Task: estimate the DFT (r2SCAN) result for the recoil ejection of Cl from the surface of Si0.5Ge0.5(100)-(2×1), with one H on each dimer atom, then modified (H replaced by Cl: 6.5 per nm²) (kick along the outward normal to the Cl atom, which has 1 Cl-Ge bond to the surface and is outermost, 1.22 nm² cell at 0 K).
Answer: initial length of the Cl–Ge bond to the surface 2.17 Å and q_Bader of the kicked Cl (before the kick) -0.51 e